{"compound": "a-InZnO (In:Zn = 1:3)", "system": "O atom (bonded to 2 In and 2 Zn; 3.53 Å from the defect) at interstitial H (charge +1; as a hydroxyl; nearest metals Zn at 2.3 Å, In at 2.5 Å, In at 2.5 Å, In at 2.7 Å and In at 2.8 Å)", "method": "r2SCAN meta-GGA", "remark": "not checked against measurements; a learned potential made the glass; without the cell's charged background, about 0.2 eV higher per unit of positive charge; with the core hole its sign may differ", "initial-state oxygen 1s core-electron binding energy minus its mean value in the film without defects [eV]": 0.54, "change in the atom's initial-state O 1s binding energy on introducing the defect [eV]": 0.01}
{"compound": "amorphous indium gallium zinc oxide with an atomic ratio of In:Ga:Zn = 1:3:6", "system": "O atom (bonded to 4 Zn; 3.48 Å from the defect) at an O vacancy (charge +2; the missing O was bonded to 1 Ga and 3 Zn; nearest metals Zn at 2.0 Å, Zn at 2.5 Å, Zn at 2.8 Å, Zn at 2.8 Å and Ga at 3.0 Å)", "method": "r2SCAN meta-GGA", "remark": "not checked against measurements; a learned potential made the glass; includes a lasting rearrangement of the glass; without the cell's charged background, about 0.2 eV higher per unit of positive charge; with the core hole its sign may differ", "initial-state oxygen 1s core-electron binding energy minus its mean value in the film without defects [eV]": 0.19, "change in the atom's initial-state O 1s binding energy on introducing the defect [eV]": 0.17}
{"compound": "amorphous indium gallium zinc oxide with an atomic ratio of In:Ga:Zn = 4:1:1", "system": "O atom (bonded to 2 In, 1 Ga and 1 Zn; 2.52 Å from the defect) at an O vacancy with one H 3.6 Å away (charge -1; as H on metal; the missing O was bonded to 2 In, 1 Ga and 1 Zn; the metals nearest to the vacant site are Zn at 1.8 Å, In at 1.8 Å, Zn at 2.5 Å, In at 2.7 Å and In at 3.5 Å)", "method": "r2SCAN meta-GGA", "remark": "not checked against measurements; a learned potential made the glass; it may ionize in a larger cell; metals trap two of the electrons, and in HSE06 such forms are almost never as stable as charge +1; without the cell's charged background, about 0.2 eV higher per unit of positive charge; with the core hole its sign may differ", "initial-state oxygen 1s core-electron binding energy minus its mean value in the film without defects [eV]": 0.62, "change in the atom's initial-state O 1s binding energy on introducing the defect [eV]": 0.10}
{"compound": "amorphous indium gallium zinc oxide with an atomic ratio of In:Ga:Zn = 1:2:1", "system": "O atom (bonded to 2 In and 2 Zn; 3.04 Å from the defect) at an O vacancy with one H 3.5 Å away (charge -1; as H on metal; the missing O was bonded to 1 In and 2 Ga; the metals nearest to the vacant site are In at 1.5 Å, Ga at 1.7 Å, In at 2.6 Å, Ga at 2.9 Å and Ga at 3.2 Å)", "method": "r2SCAN meta-GGA", "remark": "not checked against measurements; a learned potential made the glass; metals trap two of the electrons, and in HSE06 such forms are almost never as stable as charge +1; without the cell's charged background, about 0.2 eV higher per unit of positive charge; with the core hole its sign may differ", "initial-state oxygen 1s core-electron binding energy minus its mean value in the film without defects [eV]": -0.46, "change in the atom's initial-state O 1s binding energy on introducing the defect [eV]": -0.02}
{"compound": "a-Ga2O3", "system": "O atom (bonded to 3 Ga; 3.23 Å from the defect) at interstitial H (charge -1; as H on metal; nearest metals Ga at 1.6 Å, Ga at 1.8 Å, Ga at 3.3 Å, Ga at 3.3 Å and Ga at 3.4 Å)", "method": "r2SCAN meta-GGA", "remark": "not checked against measurements; a learned potential made the glass; usually not the lowest form at this charge; without the cell's charged background, about 0.2 eV higher per unit of positive charge; with the core hole its sign may differ", "initial-state oxygen 1s core-electron binding energy minus its mean value in the film without defects [eV]": -0.48, "change in the atom's initial-state O 1s binding energy on introducing the defect [eV]": 0.01}
{"compound": "a-InZnO (In:Zn = 1:1)", "system": "O atom (bonded to 2 In and 2 Zn; 3.20 Å from the defect) at interstitial H (charge -1; as a hydroxyl; nearest metals Zn at 2.5 Å, Zn at 2.6 Å, Zn at 2.7 Å, In at 2.9 Å and Zn at 3.2 Å)", "method": "r2SCAN meta-GGA", "remark": "not checked against measurements; a learned potential made the glass; it may ionize in a larger cell; metals trap two of the electrons, and in HSE06 such forms are almost never as stable as charge +1; without the cell's charged background, about 0.2 eV higher per unit of positive charge; with the core hole its sign may differ", "initial-state oxygen 1s core-electron binding energy minus its mean value in the film without defects [eV]": 0.36, "change in the atom's initial-state O 1s binding energy on introducing the defect [eV]": -0.05}
{"compound": "a-InGaO (In:Ga = 2:1)", "system": "O atom (bonded to 4 In; 3.11 Å from the defect) at interstitial H (charge -1; as H on metal; nearest metals In at 1.8 Å, Ga at 2.5 Å, Ga at 2.8 Å, Ga at 2.9 Å and Ga at 3.0 Å)", "method": "r2SCAN meta-GGA", "remark": "not checked against measurements; a learned potential made the glass; usually not the lowest form at this charge; includes a lasting rearrangement of the glass; without the cell's charged background, about 0.2 eV higher per unit of positive charge; with the core hole its sign may differ", "initial-state oxygen 1s core-electron binding energy minus its mean value in the film without defects [eV]": 0.09, "change in the atom's initial-state O 1s binding energy on introducing the defect [eV]": 0.20}
{"compound": "amorphous indium gallium zinc oxide with an atomic ratio of In:Ga:Zn = 1:4:1", "system": "O atom (bonded to 1 In and 2 Ga; 2.84 Å from the defect) at interstitial H (charge -1; as a hydroxyl; nearest metals Ga at 2.4 Å, Ga at 2.7 Å, In at 2.8 Å, In at 3.0 Å and Ga at 3.1 Å)", "method": "r2SCAN meta-GGA", "remark": "not checked against measurements; a learned potential made the glass; metals trap two of the electrons, and in HSE06 such forms are almost never as stable as charge +1; without the cell's charged background, about 0.2 eV higher per unit of positive charge; with the core hole its sign may differ", "initial-state oxygen 1s core-electron binding energy minus its mean value in the film without defects [eV]": -0.42, "change in the atom's initial-state O 1s binding energy on introducing the defect [eV]": -0.73}